Simulation summary

amorphous Al2O3 film on amorphous In3GaZn2O8, O atom (bonded to 1 Zn at 1.95 Å and 2 In at 2.05 to 2.19 Å; 2.8 Å from the defect's centre; 6.5 Å into the amorphous In3GaZn2O8 from the other interface) at Al on In's site with added H (charge +1; 6.9 Å into the amorphous In3GaZn2O8 from the interface) in a stack by hybrid DFT (HSE06) (remark: one small model of the interface) → ground-state O partial charge from intrinsic atomic orbitals -0.97 e
AbbA/CaB-stacked SnSSe over GaSe (Se, Sn and S planes from the bottom up), sites lettered from the bottom, anions in capitals, strained to a common lattice by DFT-LDA (remark: not checked against measurements) → valence band edge referenced to the upper vacuum level -6.148 eV, conduction band minimum relative to the top vacuum level -5.645 eV
the aqueous reaction H3PO4 + Hf(OH)3(NHHfF3) → P(O)(OH)2(OHfF3) + Hf(OH)3(NH2), undissociated molecules at 1 mol/L in pure water, no explicit solvent by ωB97M-V/SMD//B3LYP-D4 (remark: checked against only a few measurements) → Gibbs free energy of reaction at 25 °C -66.7 kJ/mol, electronic reaction energy -66.0 kJ/mol
amorphous In-Zn oxide (In:Zn = 1:5), Zn atom (bonded to 4 O at 1.88 to 2.08 Å), defect-free, quenched sample 3 by HSE06 on r²SCAN geometries (remark: such values missed their lab check; a learned potential made the glass) → ⁶⁷Zn quadrupolar coupling constant C_Q 48.8 MHz
fluorinated α-Al2O3(0001), with 10.2 F per nm², ligand transfer F* + SnCl4 → Cl* + SnFCl3, which hands Cl to a top Al atom (originally bonded to 2 O and 2 F), 1.37 nm² cell by ωB97M-V//r²SCAN+rVV10 (remark: not checked against measurements; the starting site has a lower form) → adsorption energy of the unreacted molecule (negative = exothermic) -0.68 eV, ΔE_r from isolated reactants to desorbed products 0.53 eV, energy of the adsorbed product state with respect to the separated reactants -0.66 eV, ΔE_des of the gaseous product 1.18 eV
zinc-blende GeSi [F-43m], S on Ge's site, ordered model, neutral, 1e20 defects/cm³, 300 K, relaxation-time approximation by PBEsol (partly with r²SCAN force constants) + T-matrix and Boltzmann transport (remark: the same calculation in r2SCAN missed its lab check; rough, as its electronic state depends on the k-points; the real, disordered material conducts heat much less well; the force constants are rough) → phonon frequency f_50 at 50% of the accumulated κ_ph 2.0 THz, mean free path below which phonons carry 50% of the heat 75 nm
Ni-decorated Mo(110)–bcc Ta(110) coincidence interface, one solute atom per 0.63 nm², matched at 9:8 surface cells, rotated by 19.5°, Ta strained by 1.1% and 1.1% by DFT (r2SCAN) (remark: not checked against measurements; an idealized interface, with no sites tried inside the Ta; an atom of the conductor has entered the other material) → E_seg,FS (solute, bulk Mo substitutional site to Mo fracture surface, negative if bound) -1.66 eV
bare wurtzite ZnO(10-10), surface Zn atom (bonded to 3 O, and to O of the adsorbate; 0.1 Å above the adsorbate-free surface's top heavy atom) beside the adsorbed product of the step MeOH → OMe* + H* (MeOH dissociates at a bond to H), coverage 0.75 per nm² by r²SCAN ΔSCF on r²SCAN+rVV10 geometries (remark: its calibration, in a metal, may not carry over; the product may have lower forms) → BE(Zn 2p3/2) relative to E_vac of the surface prior to adsorption (single-line experimental calibration) 1026.19 eV
diamond(111), with one H on each top C atom, recoil ejection of C from the surface, kick along the outward normal to the C atom, which has 4 C-C bonds to the surface and lies 1.59 Å below the highest atom, 0.88 nm² cell at 0 K, one trajectory after a recoil of 25.55 eV by r²SCAN molecular dynamics → upward displacement of the C atom at 39.54 fs 3.52 angstrom, upward displacement of the C atom at 51.78 fs 4.04 angstrom, upward displacement of the C atom at 63.2 fs 4.51 angstrom
monoclinic ZrO2 [P21/c], Ca on Zr's site next to Cl on O's site, charge -2, spin 1/2, on the O site with 3 Zr at a mean 2.09 Å, about C1 symmetry, nucleus: Zr with 7 O at 2.07 to 2.29 Å, 3.11 Å from the atom with the most spin by DD-PBE0 on HSE06 geometries (remark: not checked against measurements) → quadrupolar coupling constant of ⁹¹Zr 11.4 MHz
Pca2₁ Hf0.5Zr0.5O2 with 12.5% Ta on cation sites and 6.25% N on anion sites, stress-free, one quasi-random Hf14Zr14Ta4O60N4 cell, uniform polarization reversal with oxygen crossing the cation planes, through Pbcm by r²SCAN+rVV10 (remark: this method missed its lab check; real films switch at far lower fields) → theoretical intrinsic coercivity from the steepest slope of the polarization-reversal path, forward 15.3 MV/cm, intrinsic coercive field for backward switching, from the steepest slope of the energy path 15.5 MV/cm
Al3Sc (scandium trialuminide) [Pm-3m], randomly placed W atoms on Al sites, 2.9 per 100 lattice sites, or 4% of the Al sites by r²SCAN on PBEsol geometries → electronic density of states at the Fermi energy, N(E_F) 0.34 states/(eV atom)
GaN with dual cation substitution by Be (12.5%) and Ti (12.5%) in the layered-hexagonal (h-BN-type) phase, layers held planar, stress-free, one quasi-random Ga36Be6Ti6N48 cell by DFT (r2SCAN) (remark: not checked against measurements) → a-axis lattice parameter 3.263 angstrom, unit-cell edge c 4.713 angstrom
the aqueous cleavage of the In-O bond of [In(OH)3-OSi(OH)3]⁻ (a cluster model of a silicate of In) by HF, 3 further explicit waters, etchant at 1 mol/L, an alternative to the lowest path found, a path on which the metal first binds the new group by ωB97M-V/SMD//B3LYP-D4 (remark: this method missed its lab check; the metal has fewer neighbors than in many solids, so may react far more easily than its film; the metal may hold too few waters; ωB97M-V's barriers on metals are below measured ones; forms with a further bridge, which can be much lower, were left out) → maximum Gibbs energy rise from the reactants or any minimum to a later transition state at 25 °C 35.8 kJ/mol
diamond-cubic germanium, S-C pair (SGe–CGe), in its lowest form at each charge by hybrid DFT (HSE06) → relaxation volume in charge state 0 -18.2 Å³, strain derivative of the formation energy in charge state 0 under tensile biaxial strain in the (001) plane 107 meV/%, strain sensitivity of the defect formation energy under [110] uniaxial tensile stress, signed minimum over orientations (q = 0) -16 meV/%, strain sensitivity of the defect formation energy under [110] uniaxial tensile stress, signed maximum over orientations (q = 0) 121 meV/%
monoclinic (P21/c) Hf0.75Zr0.25O2 with Ca on 6.25% of the cation sites and compensating vacancies on 3.12% of the O sites, stress-free, one quasi-random Hf23Zr7Ca2O62 cell by HSE06 on r²SCAN+rVV10 geometries (remark: not checked against measurements) → highest occupied energy level vs. that of the polar Pca2_1 polymorph, aligned on the anions 0.01 eV, anion-aligned conduction band edge, with the polar Pca21 phase's conduction band edge as zero 0.23 eV